Relaxed structures from a DFT study of these cases:
- C on O's site with added H near the interface of amorphous HfO2 on amorphous InGa3Zn2O8
- C on O's site near the interface of amorphous HfO2 on amorphous InGa3Zn2O8

They can include metastable forms and reference structures, such as a clean host or a free molecule. Learned potentials proposed many of the starting structures, and made any amorphous part.

A periodic cell (CGa30HHf40In10O159Zn20, charge +3), relaxed in r2SCAN:
261
Lattice="11 0 0 0 11 0 0 0 25.96" pbc="T T T"
Ga 0.89 4.839 0.197
O 0.62 1.28 0.382
Ga 1.849 9.3 0.552
O 4.547 5.704 0.696
O 0.645 7.928 0.747
O 4.337 10.958 0.673
O 10.266 5.802 0.935
O 3.509 8.427 0.917
Zn 4.785 1.874 0.985
In 9.744 2.405 1.109
O 7.66 9.923 1.329
Zn 7.28 0.824 1.723
O 1.846 5.481 1.695
O 7.223 5.838 1.669
Zn 7.105 7.934 1.803
In 9.762 9.806 1.848
O 1.02 10.3 1.915
Zn 5.739 4.55 2.028
Ga 1.408 1.255 2.117
O 6.232 2.598 2.147
Ga 4.538 9.747 2.113
O 3.165 1.99 2.163
Ga 0.514 6.75 2.27
O 9.077 7.766 2.332
O 0.6 3.001 2.376
In 3.482 6.745 2.449
O 9.33 0.826 2.488
Ga 8.902 5.56 2.534
O 8.913 3.682 2.583
Zn 2.633 3.807 2.666
O 5.27 8.036 2.863
O 5.787 0.033 3.015
O 1.709 7.826 3.178
O 4.269 4.868 3.34
O 3.35 10.134 3.467
Zn 7.546 2.848 3.634
O 10.584 5.77 3.558
Zn 4.065 0.988 3.688
Ga 1.5 9.648 3.701
Ga 0.169 4.036 3.877
O 1.188 0.725 4.032
O 10.322 9.613 4.015
O 8.145 6.013 4.298
In 10.108 0.775 4.501
O 1.909 4.251 4.545
In 9.087 7.9 4.482
Ga 6.775 10.617 4.487
Ga 5.519 7.814 4.707
O 7.135 8.851 4.71
O 3.519 6.868 4.854
O 8.058 0.927 4.959
O 10.279 2.91 5.031
Ga 3.492 5.004 5.099
O 6.667 3.486 5.176
O 3.715 1.924 5.275
Ga 7.229 5.144 5.603
O 1.653 9.387 5.579
O 5.916 6.404 5.787
O 5.916 0.233 6.004
In 1.93 1.169 5.989
Ga 2.802 8.075 6.015
Zn 5.133 2.778 6.189
O 4.61 8.668 6.332
O 9.732 7.888 6.465
O 10.852 0.317 6.571
Zn 0.005 9.325 6.622
Ga 7.533 1.073 6.775
Ga 10.511 3.334 6.794
O 4.11 4.456 6.77
O 10.473 5.129 7.119
Ga 4.79 10.345 7.109
O 1.147 2.635 7.294
O 3.101 0.018 7.432
O 7.879 5.157 7.372
Zn 5.609 7.238 7.455
O 9.163 2.252 7.593
Ga 9.099 6.572 7.594
O 2.057 7.547 7.626
O 6.372 2.236 7.666
O 8.372 10.732 7.84
Zn 0.89 6.021 7.862
Ga 10 0.572 8.278
O 7.379 7.592 8.299
Ga 4.034 4.685 8.599
O 5.843 10.274 8.611
In 7.818 3.499 8.732
O 0.391 9.895 8.698
Ga 7.502 9.378 8.867
Ga 2.238 10.312 8.9
Zn 1.889 2.487 8.983
O 4.551 6.608 9.009
O 10.268 6.94 9.105
Zn 5.624 1.275 9.216
O 2.268 5.428 9.174
O 3.817 2.959 9.341
Ga 2.788 7.382 9.378
O 5.997 4.595 9.479
O 3.476 9.119 9.577
O 2.073 0.732 10.017
Ga 10.747 8.7 10.011
O 9.899 1.065 10.147
O 8.963 9.313 10.145
O 7.112 2.113 10.245
H 5.646 4.072 10.219
O 9.143 4.17 10.22
In 6.47 6.607 10.175
Ga 9.714 5.885 10.573
O 1.347 7.821 10.615
O 6.422 8.707 10.617
O 1.15 3.053 10.678
O 4.956 0.479 10.836
Ga 4.817 9.674 10.805
Ga 1.866 4.763 10.908
Ga 8.278 0.96 11.11
Zn 0.596 0.518 11.21
O 8.303 6.841 11.165
In 3.503 1.853 11.287
O 0.166 5.334 11.571
Ga 8.03 8.776 11.73
In 10.246 3.129 11.76
Zn 6.623 3.196 11.944
O 0.148 9.693 11.89
O 5.916 6.07 12.281
O 7.881 10.636 12.302
O 4.627 3.199 12.424
O 4.376 8.995 12.462
O 8.117 2.12 12.636
Ga 1.147 8.148 12.552
Ga 3.337 4.598 12.73
C 6.607 5.048 12.696
O 0.002 1.465 12.85
O 2.729 0.751 12.892
O 2.146 6.556 13.059
O 10.57 7.404 13.267
Zn 5.741 7.894 13.346
O 7.607 8.266 13.428
O 1.667 3.757 13.469
Zn 10.409 10.558 13.482
O 9.813 4.127 13.58
Hf 0.309 5.536 13.712
Zn 3.42 10.096 13.701
O 6.943 5.03 13.94
Hf 7.526 0.815 14.186
Hf 1.68 1.863 14.166
O 1.952 8.739 14.244
O 4.069 5.23 14.362
Zn 8.954 7.572 14.525
O 5.951 2.077 14.893
Hf 3.066 7.039 14.872
O 9.07 10.755 14.88
O 0.659 0.078 15.032
O 4.931 7.885 15.088
O 9.816 5.952 15.249
O 6.16 10.556 15.198
O 8.636 2.207 15.348
Hf 8.675 4.219 15.302
O 3.393 2.431 15.36
Hf 5.151 3.861 15.354
O 1.472 5.76 15.435
O 3.226 10.624 15.57
O 0.726 2.447 15.955
Hf 4.741 0.769 16.219
Hf 10.146 1.088 16.17
O 7.865 7.736 16.295
Hf 1.421 9.574 16.287
O 6.906 4.641 16.377
Hf 6.184 8.916 16.439
O 2.674 7.886 16.681
O 10.855 7.984 16.657
Hf 0.124 5.96 16.903
O 9.855 4.274 17.01
Hf 2.308 2.996 17.17
O 4.395 3.92 17.176
O 10.456 10.429 17.356
O 6.123 1.365 17.64
Hf 9.19 8.621 17.741
O 4.953 9.979 17.714
O 5.449 7.427 17.762
O 3.612 1.603 17.875
O 1.625 4.721 17.935
Hf 6.81 6.013 17.901
O 7.598 9.864 17.862
O 9.612 1.746 18.005
O 2.203 10.104 18.003
Hf 3.562 8.28 18.486
O 1.237 2.02 18.622
O 8.382 6.927 18.736
Hf 5.322 2.882 18.841
Hf 10.428 3.475 18.901
O 10.762 5.882 18.919
O 6.019 4.861 19.231
O 1.645 7.741 19.201
Hf 6.529 0.096 19.293
Hf 10.111 0.24 19.332
Hf 2.764 0.524 19.424
O 3.704 6.395 19.514
O 10.112 8.979 19.492
O 8.848 4.351 19.83
O 6.99 2.208 19.86
Hf 1.709 5.774 19.866
O 4.752 1.012 20.035
O 3.437 9.559 20.144
O 0.871 10.9 20.281
O 8.36 10.919 20.259
O 4.19 3.461 20.402
O 10.013 2.008 20.48
O 0.709 3.998 20.457
Hf 9.46 6.248 20.467
Hf 0.904 8.878 20.688
O 6.219 9.729 20.909
Hf 4.643 5.351 21.107
O 2.471 1.648 21.196
O 0.303 6.847 21.296
Hf 7.783 3.306 21.355
O 8.239 7.598 21.375
Hf 0.647 2.266 21.6
O 2.617 5.652 21.693
O 6.584 4.898 21.799
Hf 8.15 9.576 21.845
O 5.307 7.172 21.932
Hf 4.465 9.094 21.903
O 10.31 9.523 21.993
Hf 4.302 2.057 22.057
O 9.021 5.248 22.232
O 2.328 8.463 22.162
O 6.311 2.204 22.518
O 4.324 0.001 22.556
O 4.234 4.019 22.873
Hf 7.19 6.596 22.868
O 8.771 2.703 23.038
Hf 1.665 6.772 23.099
O 0.521 3.446 23.192
O 0.486 0.906 23.263
O 7.179 8.642 23.453
O 8.684 10.689 23.542
Hf 10.692 10.159 23.836
Hf 9.67 4.334 23.944
O 0.332 8.199 23.97
O 4.33 8.921 24.035
O 3.222 1.728 24.059
Hf 7.156 2.149 24.436
O 5.838 5.927 24.416
O 3.144 6.354 24.385
O 0.339 5.768 24.492
O 8.609 6.392 24.506
Hf 3.951 10.86 24.585
O 6.104 0.276 24.698
Hf 1.307 2.169 24.704
Hf 4.165 4.447 24.794
O 1.952 10.268 24.967
O 8.057 3.871 25.132
Hf 7.496 9.902 25.161
O 5.446 2.978 25.398
Hf 10.207 7.321 25.394
Hf 4.674 7.429 25.355
O 2.36 3.817 25.504
O 10.709 3.468 25.563
O 9.608 9.349 25.564
Zn 7.255 5.495 25.762
O 8.246 1.218 25.915
O 6.388 8.262 25.933

A periodic cell (CGa30HHf40In10O159Zn20, charge +4, net moment 1 μB), relaxed in r2SCAN:
261
Lattice="11 0 0 0 11 0 0 0 25.96" pbc="T T T"
Ga 0.882 4.821 0.22
O 0.608 1.273 0.385
Ga 1.839 9.293 0.557
O 4.536 5.689 0.696
O 0.66 7.902 0.726
O 4.321 10.959 0.674
O 10.255 5.786 0.935
O 3.502 8.425 0.915
Zn 4.771 1.874 0.988
In 9.724 2.405 1.101
O 7.651 9.919 1.329
Zn 7.26 0.821 1.717
O 1.838 5.483 1.709
O 7.225 5.85 1.661
Zn 7.116 7.935 1.802
In 9.759 9.827 1.843
O 1.007 10.299 1.914
Zn 5.74 4.561 2.045
Ga 1.399 1.266 2.116
O 6.219 2.604 2.134
Ga 4.529 9.751 2.113
O 3.157 1.996 2.167
Ga 0.497 6.761 2.269
O 9.116 7.789 2.309
O 0.597 3.014 2.368
O 9.31 0.837 2.487
Ga 8.907 5.55 2.521
In 3.462 6.759 2.455
O 8.896 3.679 2.568
Zn 2.652 3.816 2.681
O 5.264 8.049 2.846
O 5.776 0.042 3.016
O 1.683 7.843 3.179
O 4.269 4.898 3.349
O 3.336 10.136 3.465
Zn 7.539 2.832 3.619
O 10.581 5.77 3.557
Zn 4.05 0.986 3.687
Ga 1.484 9.661 3.707
Ga 0.193 4.051 3.871
O 1.171 0.744 4.031
O 10.317 9.648 4.027
O 8.142 6.06 4.251
In 10.09 0.807 4.496
In 9.094 7.928 4.461
Ga 6.771 10.638 4.487
O 1.925 4.26 4.559
Ga 5.505 7.852 4.686
O 7.136 8.872 4.697
O 3.499 6.909 4.845
O 8.038 0.972 4.949
O 10.276 2.946 5.025
O 6.633 3.539 5.113
Ga 3.495 5.054 5.114
O 3.702 1.915 5.278
Ga 7.222 5.184 5.537
O 1.654 9.422 5.594
O 5.897 6.426 5.743
O 5.918 0.24 6.011
In 1.905 1.2 5.986
Ga 2.8 8.104 6.023
Zn 5.099 2.852 6.125
O 4.604 8.707 6.322
O 9.762 7.912 6.437
O 10.823 0.356 6.584
Zn 10.992 9.373 6.613
Ga 7.499 1.129 6.766
Ga 10.487 3.388 6.783
O 4.096 4.506 6.793
Ga 4.756 10.383 7.098
O 10.526 5.159 7.201
O 1.107 2.662 7.292
O 7.924 5.212 7.278
Zn 5.714 7.3 7.405
O 3.076 0.07 7.452
O 6.336 2.328 7.591
O 9.127 2.315 7.569
Ga 9.102 6.634 7.573
O 2.077 7.548 7.644
Zn 0.972 6.01 7.92
O 8.324 10.806 7.867
Ga 9.954 0.66 8.263
O 7.42 7.671 8.281
Ga 4.274 4.73 8.638
O 5.755 10.358 8.646
In 7.763 3.599 8.664
O 0.375 9.883 8.691
Zn 1.978 2.669 8.905
O 4.601 6.719 8.911
Ga 7.46 9.446 8.881
Ga 2.19 10.395 8.914
Zn 5.429 1.423 9.087
O 10.213 6.938 9.135
O 3.891 2.977 9.257
O 2.414 5.531 9.352
Ga 2.878 7.469 9.358
O 6.049 4.663 9.552
O 3.408 9.229 9.688
Ga 10.704 8.663 9.943
O 1.866 0.85 9.954
O 9.866 1.161 10.149
O 7.081 2.094 10.109
O 8.968 9.351 10.148
O 9.151 4.104 10.198
In 6.338 6.683 10.249
Ga 9.537 5.868 10.536
O 1.316 7.778 10.599
O 6.463 8.875 10.574
O 1.435 3.268 10.718
Ga 4.871 9.903 10.744
O 4.783 0.729 10.768
Ga 1.714 5.078 10.992
Ga 8.222 1.095 11.088
Zn 5.898 3.378 11.064
Zn 0.479 0.398 11.193
O 8.19 6.839 11.213
In 3.21 1.962 11.291
O 10.978 5.342 11.564
In 10.456 3.131 11.694
Ga 8.029 8.836 11.705
O 0.036 9.637 11.898
O 5.282 6.477 12.043
O 4.313 3.547 12.12
H 7.824 4.211 12.076
O 7.954 10.791 12.335
Ga 1.085 8.15 12.438
O 2.369 5.962 12.496
O 4.64 9.407 12.491
O 7.725 2.25 12.731
C 7.262 3.533 12.726
Ga 4.108 5.263 12.662
O 2.565 0.751 12.849
O 10.806 1.373 12.795
O 10.697 7.316 13.306
Zn 5.729 7.996 13.258
O 1.282 3.587 13.375
O 7.651 8.337 13.414
O 9.684 4.048 13.547
Zn 10.232 10.517 13.473
Hf 0.242 5.368 13.701
Zn 3.389 10.153 13.652
O 6.925 4.065 13.907
O 2.2 8.445 13.894
Hf 1.551 1.83 14.19
Hf 7.385 0.686 14.26
O 4.186 5.257 14.52
Zn 8.966 7.526 14.5
O 5.729 1.844 14.919
O 8.957 10.644 14.948
Hf 3.145 7.032 14.97
O 0.559 10.956 15.003
O 4.98 7.864 15.063
O 9.785 5.869 15.224
O 3.234 2.401 15.344
Hf 8.636 4.112 15.315
O 1.471 5.772 15.309
O 6.116 10.437 15.256
O 8.519 2.094 15.371
Hf 5.159 3.72 15.365
O 3.103 10.51 15.54
O 0.624 2.337 16
Hf 10.052 0.988 16.186
Hf 4.643 0.61 16.292
O 6.878 4.647 16.328
O 7.896 7.677 16.282
Hf 1.348 9.556 16.378
Hf 6.204 8.819 16.475
O 2.668 7.868 16.681
O 10.86 7.922 16.654
Hf 0.128 5.888 16.866
O 9.852 4.209 17.014
Hf 2.262 2.917 17.176
O 4.401 3.784 17.188
O 10.458 10.362 17.38
O 6.069 1.265 17.659
O 4.883 9.875 17.687
O 5.433 7.337 17.759
Hf 9.181 8.549 17.76
O 3.547 1.509 17.89
O 1.644 4.702 17.865
Hf 6.798 5.93 17.923
O 7.577 9.782 17.9
O 9.551 1.663 18.021
O 2.145 10.078 18.04
Hf 3.564 8.225 18.53
O 1.183 1.977 18.65
O 8.351 6.883 18.75
Hf 5.293 2.805 18.866
Hf 10.38 3.409 18.9
O 10.752 5.862 18.879
O 6.003 4.778 19.235
O 1.644 7.709 19.201
Hf 6.538 0.061 19.337
Hf 10.109 0.192 19.364
Hf 2.742 0.483 19.488
O 3.696 6.347 19.514
O 10.105 8.93 19.503
O 8.813 4.315 19.805
O 6.986 2.149 19.861
Hf 1.691 5.735 19.854
O 4.735 0.971 20.055
O 3.448 9.52 20.146
O 0.864 10.852 20.32
O 8.362 10.875 20.282
O 4.166 3.418 20.417
O 0.67 3.976 20.429
O 9.985 1.97 20.496
Hf 9.453 6.203 20.462
Hf 0.884 8.824 20.712
O 6.212 9.696 20.928
Hf 4.622 5.304 21.13
O 2.448 1.634 21.213
O 0.291 6.804 21.285
Hf 7.771 3.273 21.364
O 8.244 7.553 21.382
Hf 0.622 2.254 21.612
O 2.59 5.613 21.684
O 6.569 4.864 21.803
O 5.292 7.136 21.931
Hf 4.459 9.058 21.93
Hf 8.149 9.531 21.866
O 10.302 9.489 22.001
Hf 4.284 2.035 22.088
O 9.013 5.19 22.209
O 2.326 8.421 22.16
O 6.296 2.182 22.515
O 4.299 10.975 22.56
O 4.22 4.004 22.883
Hf 7.177 6.563 22.869
O 8.754 2.681 23.048
Hf 1.657 6.731 23.113
O 0.515 3.442 23.188
O 0.466 0.898 23.268
O 7.167 8.607 23.457
O 8.68 10.658 23.544
Hf 10.693 10.137 23.845
Hf 9.657 4.322 23.952
O 0.326 8.172 23.963
O 4.318 8.901 24.044
O 3.211 1.711 24.061
Hf 7.144 2.129 24.441
O 5.836 5.909 24.421
O 3.145 6.337 24.381
O 0.333 5.746 24.503
O 8.615 6.353 24.487
Hf 3.936 10.84 24.593
O 6.091 0.254 24.691
Hf 1.295 2.159 24.709
Hf 4.157 4.434 24.813
O 1.931 10.255 24.964
O 8.053 3.845 25.148
Hf 7.489 9.89 25.165
O 5.435 2.959 25.389
Hf 10.201 7.306 25.397
Hf 4.674 7.412 25.369
O 2.351 3.802 25.514
O 10.703 3.454 25.559
O 9.609 9.335 25.564
Zn 7.253 5.474 25.763
O 8.235 1.192 25.908
O 6.386 8.251 25.932

A periodic cell (CGa30HHf40In10O159Zn20, charge +4, net moment 1 μB), relaxed in r2SCAN:
261
Lattice="11 0 0 0 11 0 0 0 25.96" pbc="T T T"
Ga 0.894 4.831 0.225
O 0.623 1.289 0.393
Ga 1.85 9.31 0.569
O 4.544 5.703 0.7
O 0.664 7.921 0.735
O 4.328 10.96 0.674
O 10.271 5.798 0.933
O 3.509 8.433 0.924
Zn 4.778 1.874 1
In 9.738 2.413 1.112
O 7.668 9.927 1.332
Zn 7.275 0.828 1.728
O 1.851 5.488 1.716
O 7.234 5.86 1.668
Zn 7.123 7.945 1.809
In 9.772 9.829 1.852
O 1.019 10.315 1.926
Ga 1.408 1.276 2.133
O 6.233 2.605 2.135
Zn 5.756 4.564 2.054
Ga 4.537 9.756 2.123
O 3.167 1.998 2.18
Ga 0.51 6.766 2.274
O 9.121 7.789 2.322
O 0.61 3.023 2.388
O 9.326 0.843 2.492
Ga 8.912 5.554 2.537
In 3.475 6.758 2.474
O 8.894 3.684 2.568
Zn 2.667 3.818 2.707
O 5.278 8.051 2.856
O 5.784 0.044 3.021
O 1.692 7.851 3.184
O 4.289 4.885 3.361
O 3.345 10.139 3.477
Zn 7.546 2.831 3.63
O 10.591 5.771 3.559
Zn 4.053 0.984 3.711
Ga 1.488 9.67 3.724
Ga 0.213 4.059 3.898
O 10.325 9.655 4.029
O 1.183 0.75 4.059
O 8.152 6.05 4.274
In 10.101 0.802 4.514
In 9.108 7.926 4.472
Ga 6.779 10.631 4.49
O 1.944 4.279 4.585
Ga 5.53 7.836 4.7
O 7.15 8.866 4.7
O 3.526 6.896 4.829
O 8.044 0.968 4.949
O 10.287 2.938 5.032
O 6.647 3.517 5.139
Ga 3.536 5.042 5.144
O 3.695 1.957 5.273
Ga 7.237 5.164 5.564
O 1.651 9.403 5.602
O 5.904 6.403 5.758
O 5.916 0.233 6.008
In 1.91 1.25 6.018
Ga 2.819 8.1 5.996
Zn 5.099 2.846 6.159
O 4.622 8.684 6.327
O 9.772 7.916 6.44
O 10.841 0.371 6.635
Zn 0.006 9.376 6.65
Ga 7.492 1.137 6.762
Ga 10.451 3.386 6.794
O 4.124 4.509 6.846
O 10.534 5.17 7.13
Ga 4.782 10.36 7.11
O 1.092 2.706 7.325
O 7.942 5.167 7.303
O 3.104 0.065 7.429
Zn 5.692 7.248 7.436
O 6.31 2.291 7.616
O 9.094 2.326 7.581
Ga 9.121 6.61 7.553
O 2.139 7.477 7.606
Zn 1.029 5.952 7.82
O 8.324 10.805 7.843
O 7.442 7.62 8.243
Ga 9.918 0.699 8.287
In 7.69 3.572 8.724
Ga 4.315 4.641 8.722
O 0.447 9.783 8.672
O 5.778 10.266 8.658
Ga 7.499 9.395 8.831
Ga 2.205 10.392 8.878
Zn 1.924 2.71 8.964
O 4.643 6.71 9.012
O 10.289 6.897 9.092
Zn 5.462 1.404 9.168
O 3.873 2.876 9.264
O 2.453 5.463 9.301
Ga 2.899 7.431 9.326
O 6.03 4.606 9.65
O 3.383 9.198 9.658
O 1.862 0.848 9.915
Ga 10.733 8.617 9.923
O 7.071 2.068 10.143
O 8.989 9.311 10.053
O 9.884 1.158 10.181
O 9.162 4.071 10.177
In 6.416 6.586 10.256
Ga 9.605 5.818 10.463
O 1.373 7.603 10.632
O 6.489 8.744 10.58
Ga 4.896 9.757 10.69
O 4.866 0.569 10.823
O 1.487 3.297 10.814
Ga 1.715 5.173 10.947
O 8.306 6.852 11.121
Zn 0.546 0.373 11.219
Ga 8.204 1.065 11.152
In 3.3 1.852 11.217
In 10.424 3.063 11.648
O 10.977 5.283 11.566
Zn 6.233 3.214 11.653
Ga 8.098 8.78 11.653
O 0.031 9.578 11.782
O 4.346 3.285 12.315
H 7.736 5.099 12.303
O 8.165 10.635 12.316
O 5.888 6.029 12.39
Ga 1.066 8.157 12.42
O 4.569 9.071 12.391
O 2.324 5.797 12.615
O 2.561 0.588 12.725
O 7.598 2.092 12.656
O 10.891 1.359 12.821
C 6.751 5.072 12.775
Ga 3.142 4.223 13.293
O 10.7 7.293 13.292
Zn 5.819 7.904 13.289
Zn 10.026 10.549 13.349
O 7.703 8.255 13.372
O 9.72 4.009 13.524
O 1.494 3.458 13.597
Zn 3.46 10.036 13.563
Hf 0.219 5.372 13.676
O 2.18 8.441 13.856
O 6.83 4.749 14.094
Hf 7.341 0.839 14.229
Hf 1.643 1.445 14.286
Zn 8.979 7.562 14.549
O 4.021 5.127 14.643
Hf 3.132 7.004 14.882
O 0.405 10.82 14.933
O 5.788 2.01 15.005
O 4.972 7.803 15.041
O 8.836 10.708 14.961
O 5.964 10.496 15.131
O 9.784 5.889 15.197
Hf 8.631 4.172 15.268
O 1.439 5.788 15.288
O 8.503 2.178 15.357
O 3.263 2.339 15.38
O 2.918 10.722 15.374
Hf 5.283 3.859 15.513
O 0.649 2.179 16.002
Hf 9.979 0.992 16.165
Hf 4.597 0.686 16.254
O 7.871 7.722 16.284
Hf 6.162 8.888 16.409
Hf 1.278 9.534 16.355
O 6.958 4.598 16.53
O 2.634 7.895 16.59
O 10.8 7.939 16.642
O 9.905 4.202 16.95
Hf 0.123 5.901 16.858
Hf 2.222 2.903 17.168
O 4.379 3.819 17.258
O 10.405 10.376 17.371
O 4.74 9.88 17.497
O 6.015 1.263 17.666
O 5.424 7.401 17.74
O 1.628 4.707 17.844
Hf 9.129 8.597 17.761
O 3.514 1.532 17.911
O 7.492 9.811 17.896
O 9.514 1.683 18.009
Hf 6.779 5.99 18.004
O 2.101 10.105 17.994
Hf 3.532 8.245 18.463
O 1.133 1.992 18.659
O 8.341 6.937 18.782
Hf 5.273 2.829 18.89
Hf 10.363 3.435 18.883
O 10.733 5.865 18.864
O 1.619 7.725 19.16
O 5.96 4.84 19.306
Hf 6.567 0.123 19.372
Hf 10.132 0.233 19.351
Hf 2.744 0.478 19.49
O 3.679 6.376 19.494
O 10.091 8.967 19.495
O 8.787 4.341 19.782
Hf 1.691 5.753 19.837
O 6.991 2.186 19.853
O 4.741 0.991 20.061
O 3.489 9.534 20.083
O 0.875 10.856 20.317
O 8.39 10.905 20.284
O 4.154 3.431 20.438
O 0.656 4.004 20.418
O 9.98 2.003 20.494
Hf 9.456 6.209 20.468
Hf 0.857 8.827 20.695
O 6.232 9.733 20.931
Hf 4.626 5.326 21.126
O 2.448 1.646 21.202
O 0.292 6.817 21.271
Hf 7.777 3.3 21.379
O 8.261 7.563 21.398
Hf 0.625 2.282 21.603
O 2.588 5.628 21.67
O 6.571 4.88 21.833
O 5.302 7.158 21.921
Hf 4.46 9.073 21.907
Hf 8.163 9.546 21.871
O 10.311 9.492 22.006
Hf 4.279 2.052 22.101
O 2.336 8.435 22.116
O 9.026 5.178 22.199
O 6.298 2.195 22.509
O 4.289 10.982 22.549
O 4.222 4.023 22.892
Hf 7.179 6.582 22.882
O 8.756 2.692 23.057
Hf 1.675 6.748 23.107
O 0.52 3.455 23.187
O 0.473 0.912 23.262
O 7.18 8.625 23.461
O 8.695 10.671 23.543
Hf 10.709 10.15 23.847
Hf 9.665 4.333 23.961
O 0.352 8.186 23.961
O 4.322 8.906 24.03
O 3.217 1.717 24.058
Hf 7.147 2.141 24.446
O 5.844 5.93 24.43
O 3.155 6.355 24.377
O 0.349 5.757 24.496
O 8.632 6.36 24.483
Hf 3.945 10.844 24.591
O 6.096 0.262 24.683
Hf 1.302 2.167 24.709
Hf 4.167 4.45 24.823
O 1.937 10.265 24.969
O 8.057 3.858 25.153
Hf 7.503 9.909 25.17
O 5.437 2.966 25.393
Hf 10.222 7.316 25.395
Hf 4.678 7.431 25.378
O 2.359 3.813 25.511
O 10.71 3.464 25.563
O 9.623 9.344 25.56
Zn 7.264 5.489 25.77
O 8.239 1.198 25.906
O 6.39 8.272 25.935
